We ran r2SCAN+rVV10 on monoclinic Ir1 Te4 W1 (space group Cm) and found that its average volume of iridium atoms by Bader partitioning is 19.1 Å3, its average volume of tungsten atoms by Bader partitioning is 16.2 Å3 and its average volume of tellurium atoms by Bader partitioning is 30.9 Å3.

When monoclinic Ni2 O8 Se3 (space group C2/c) is calculated with HSE06 hybrid DFT, the calculated smallest direct gap is 4.61 eV.

We ran r2SCAN meta-GGA on SrGe2 (space group R-3m) and found that its average volume of strontium atoms by Bader partitioning is 20.8 Å3 and its average volume of germanium atoms by Bader partitioning is 29.4 Å3.

When orthorhombic C₆H₈NNaO₅ (space group Ima2) is calculated with r2SCAN+rVV10, the Bader partial charge averaged over Na sites is 0.90 e, the Bader partial charge averaged over C sites is 0.17 e, the Bader partial charge averaged over O sites is -0.99 e, the Bader partial charge averaged over N sites is 0.26 e and the Bader partial charge averaged over H sites is 0.35 e.